Calculated properties

CuGa<sub>5</sub>S<sub>8</sub> (space group C2) was studied in r2SCAN, where its calculated E<sub>gap</sub> equals 1.2 eV. Experimentally, CuGa5S8 (amorphous) has a band gap of 2.0 eV (film, spray-pyrolysed).
Within r2SCAN, the RuCu<sub>2</sub>Ga<sub>7</sub> (102) surface (space group P4/mnc) is found to have a work function of 4.4 eV.
Within strained cells' stresses (r²SCAN), Lu<sub>2</sub>WO<sub>6</sub> (space group P2/c) is found to have a longitudinal modulus used as AMSET input of 294 GPa.
Within r²SCAN+rVV10, orthorhombic Y4AuTe3 (yttrium gold telluride) (space group Cmmm) is found to have a κ-weighted median phonon MFP (r2SCAN, BTE, 300 K) of 24.6 nm, a four-phonon (4ph) share of scattering among the phonons responsible for heat transport at 300 K from the Peierls–Boltzmann equation in r2SCAN of 11.2 % and an isotope effect P = κ<sub>pure</sub>/κ<sub>nat</sub> − 1 on the lattice thermal conductivity at 300 K in vdW-corrected r2SCAN of 1.77 %.
the Pr<sub>6</sub>MoO<sub>12</sub> (21-31) surface (space group R-3) was studied in r2SCAN (remark: 4f levels left out), where its ionization potential equals 5.5 eV.
the Ag<sub>3</sub>O (20-21) surface (space group P-31m) was studied in r2SCAN, where its surface energy per unit area equals 1.0 J/m².
hexagonal Y2O2S (space group P-3m1) was studied in Boltzmann equation in r²SCAN, where its proportion of κ<sub>L</sub> due to wave-like phonon tunnelling at 300 K (Boltzmann equation, r2SCAN) equals 0.78 %, its maximum-to-minimum directional phonon thermal conductivity ratio at 300 K from the r²SCAN functional equals 1.4, its smallest principal value of the lattice thermal conductivity tensor at 300 K calculated with the r²SCAN functional equals 12.54 W/(m K), its mean fractional phonon linewidth ⟨Γ/ω⟩ at T = 300 K from r²SCAN equals 1.1 % and its isotropic average of the lattice thermal conductivity tensor at 300 K (Boltzmann transport, r2SCAN meta-GGA) equals 15.86 W/(m K).
Ag<sub>3</sub>GeS<sub>4</sub> (space group I-42m) was studied in r2SCAN, where its calculated density equals 4.87 g cm⁻³, its energy relative to competing phases equals 32 meV/atom, its cohesive energy (E<sub>coh</sub>) equals 3.26 eV per atom and its N(E<sub>F</sub>) equals 0.95 per eV per atom.